DFT results

crystal & space group & method & density of states within about 0.4 eV of the Fermi level [states/eV per atom] \\
\hline
WMoSe2Te2 & P2_1/m & GGA-PBE & 0.309 \\